Relaxed structures from a DFT study of B on Ga's site next to Cd on Ga's site in GaN (P63mc)

They can include metastable forms, forms that only their symmetry keeps from distorting, and reference structures, such as a clean host or a free molecule. Many lattices were held, and may come from another functional. Learned potentials proposed many of the starting structures, and made any amorphous part.

A supercell with the defect (1 B, 1 Cd, 76 Ga and 78 N atoms, charge -1), relaxed in r2SCAN:
156
Lattice="11.1438 -2.7574 5.1846 -1.592 -8.2721 10.3692 6.3679 -5.5148 -10.3692" pbc="T T T"
N 7.952 -6.429 -8.421
Ga 6.372 -7.36 -7.773
N 4.789 -4.586 -5.876
N 6.378 -7.362 -5.82
N 12.785 -7.351 -5.82
N 9.569 -7.344 -5.835
Ga 6.36 -9.197 -5.154
Ga 4.784 -6.422 -5.208
Ga 7.969 -6.418 -5.213
Ga 11.17 -6.434 -5.189
N 9.563 -9.182 -3.254
N 4.764 -6.419 -3.261
N 7.971 -6.424 -3.265
N 6.345 -9.206 -3.19
N 12.741 -9.193 -3.231
N 15.926 -9.2 -3.227
N 11.151 -6.433 -3.233
N 3.182 -3.667 -3.242
N 6.366 -3.682 -3.23
Ga 15.953 -7.335 -2.666
Ga 7.98 -10.12 -2.602
Ga 11.143 -10.104 -2.585
Ga 14.332 -10.109 -2.589
Ga 9.549 -7.351 -2.601
Ga 12.744 -7.354 -2.596
Ga 6.366 -7.328 -2.61
Ga 4.768 -4.592 -2.589
Ga 7.959 -4.599 -2.584
Ga 4.755 -10.187 -2.538
N 8.137 -10.204 -0.715
N 6.364 -7.159 -0.713
N 6.122 -12.738 -0.563
N 4.594 -10.506 -0.614
N 11.184 -10.109 -0.636
N 14.342 -10.116 -0.639
N 3.216 -7.416 -0.636
N 12.744 -7.353 -0.64
N 9.555 -7.349 -0.643
N 4.742 -4.552 -0.637
N 7.978 -4.563 -0.633
N 11.144 -4.589 -0.631
N 3.139 -1.789 -0.635
B 4.712 -11.958 -0.033
Ga 11.113 -11.951 -0.011
Ga 14.326 -11.956 0.01
Ga 7.888 -11.939 -0.008
Cd 6.306 -9.237 -0.016
Ga 9.573 -9.202 -0.006
Ga 12.757 -9.194 0.004
Ga 4.774 -6.41 -0.006
Ga 7.958 -6.415 -0.004
Ga 11.145 -6.435 -0.003
Ga 14.34 -6.432 -0.018
Ga 6.365 -3.677 -0.003
Ga 3.158 -3.642 0.003
Ga 1.532 -0.848 -0.002
N 4.757 -11.949 1.676
N 11.136 -11.952 1.946
N 7.951 -11.945 1.946
N 1.6 -6.439 1.949
N 9.56 -14.711 1.955
N 14.336 -11.967 1.967
N 3.176 -9.201 1.951
N 9.559 -9.192 1.955
N 12.748 -9.199 1.96
N 4.775 -6.427 1.953
N 7.962 -6.426 1.958
N 11.147 -6.436 1.952
N 3.176 -3.669 1.957
N 6.369 -3.676 1.953
N 9.557 -3.657 1.975
N 6.367 -9.188 2.173
Ga 6.323 -12.837 2.508
Ga 4.771 -10.15 2.546
Ga 9.539 -12.866 2.581
Ga 12.728 -12.869 2.594
Ga 7.965 -10.109 2.615
Ga 11.147 -10.113 2.59
Ga 14.344 -10.126 2.593
Ga 3.194 -7.364 2.587
Ga 9.548 -7.355 2.59
Ga 12.741 -7.358 2.589
Ga 6.367 -7.344 2.62
Ga 1.591 -4.602 2.598
Ga 4.773 -4.591 2.588
Ga 7.966 -4.589 2.596
Ga 11.143 -4.599 2.595
Ga 3.181 -1.826 2.584
Ga 6.38 -1.839 2.595
N 6.346 -12.854 4.487
N 9.541 -12.873 4.537
N 12.698 -12.875 4.541
N 1.583 -10.104 4.547
N 4.757 -10.136 4.53
N 11.151 -10.114 4.546
N 3.186 -7.353 4.546
N 9.552 -7.352 4.548
N 12.742 -7.371 4.544
N 4.784 -4.587 4.543
N 11.145 -4.612 4.545
N 14.525 -15.554 4.634
N 7.98 -10.118 4.574
N 6.372 -7.32 4.58
N 1.589 -4.598 4.556
N 7.989 -4.565 4.553
Ga 6.361 -9.192 5.143
Ga 12.808 -14.702 5.182
Ga 14.339 -12.051 5.183
Ga 4.773 -11.953 5.186
Ga 7.946 -11.958 5.17
Ga 11.129 -11.955 5.182
Ga 3.186 -9.197 5.179
Ga 9.56 -9.191 5.192
Ga 12.762 -9.223 5.178
Ga 1.585 -6.445 5.191
Ga 4.771 -6.426 5.198
Ga 7.97 -6.415 5.195
Ga 11.151 -6.446 5.184
Ga 3.189 -3.668 5.174
Ga 6.381 -3.674 5.188
Ga 9.593 -3.645 5.193
N 12.738 -14.704 7.133
N 7.954 -11.955 7.127
N 11.136 -11.951 7.135
N 3.181 -9.194 7.135
N 6.359 -9.191 7.117
N 9.555 -9.189 7.143
N 1.563 -6.456 7.14
N 7.959 -6.433 7.147
N 11.147 -6.44 7.137
N 4.76 -6.432 7.153
Ga 9.545 -12.866 7.779
Ga 12.729 -12.867 7.777
Ga 1.583 -10.099 7.778
Ga 4.776 -10.109 7.774
Ga 7.951 -10.111 7.757
Ga 11.148 -10.113 7.768
Ga 3.161 -7.356 7.787
Ga 6.36 -7.357 7.775
Ga -0.051 -7.326 7.825
Ga 9.552 -7.35 7.779
N 4.774 -10.107 9.732
N 7.957 -10.102 9.711
N 11.145 -10.113 9.715
N 3.14 -7.376 9.738
N 6.357 -7.356 9.736
N 9.552 -7.349 9.728
Ga 9.551 -9.193 10.343
Ga 7.966 -11.926 10.382
Ga 11.141 -11.939 10.384
Ga 3.175 -9.196 10.371
Ga 6.372 -9.195 10.379
N 11.135 -11.929 12.344
N 6.39 -9.202 12.343
N 9.546 -9.21 12.268
Ga 8.003 -10.092 13.016
